First-principles data

With HSE06 on r2SCAN geometries, we obtain for an O atom (bonded to 1 In, 1 Ga and 1 Zn; 2.67 Å from the defect) at interstitial H (charge +1; as a hydroxyl; nearest metals Zn at 2.5 Å, Zn at 2.6 Å, In at 2.7 Å, Zn at 2.9 Å and Zn at 3.0 Å) in melt-quenched amorphous InGaZnO4 (quench rate 3 K/ps) (remark: such values missed their lab check; a learned potential made the glass) an electric quadrupole coupling constant C_Q of the O-17 nucleus of 5.40 MHz.